First-principles data

We ran rev-vdW-DF2 on Cl adsorbed on Ir(111) (1.7 Cl atoms/nm², most stable site) and found that its largest displacement of a host atom is 0.08 Å and its strain energy of the host lattice is 0.14 eV.
We ran rev-vdW-DF2 on interstitial H in the Rh(111) subsurface (the most weakly bound atom of an adsorbed layer of 14.2 H atoms/nm² (8 per cell), with the others left on the surface, most stable site up to 2.15 Å deep) and found that its largest displacement of a host atom (in the cell, from all its H atoms together) is 0.07 Å and its strain energy of the host lattice (in the cell, from all its H atoms together) is 0.21 eV.
When the transition state for diffusion of F into the Si-terminated tetragonal MoSi2(112) surface (1.2 F atoms/nm², between its most stable site up to 2.15 Å deep and that 2.15 to 4.3 Å deep) is calculated with rev-vdW-DF2, the largest displacement of a host atom is 0.69 Å and the strain energy of the host lattice is 2.79 eV.
When the transition state for diffusion of F into the Si-terminated C54-TiSi2(111) surface (axes a < b < c, 1.5 F atoms/nm², between its most stable site on the surface and that up to 2.15 Å deep) is calculated with rev-vdW-DF2 (remark: the clean surface is partly reconstructed), the largest displacement of a host atom is 0.94 Å and the strain energy of the host lattice is 1.65 eV.
When atomic N on the stepped Mo(321) surface (1.8 N atoms/nm², most stable site) is calculated with rev-vdW-DF2, the largest displacement of a host atom is 0.28 Å and the strain energy of the host lattice is 0.48 eV.